First-principles data

rev-vdW-DF2 gives the band of the Si-O stretch of OH bonded to Hf and Si (one mode per cell) at the reacting site after the step O-H* + HfI4 → O-HfI3* + HI on (101)-oriented alpha-cristobalite SiO2 with 4.9 Q3 Si-OH surface sites per nm² (1.6 nm² cell) (remark: the product may have lower forms) a mean length of the stretching bonds of 1.692 Å.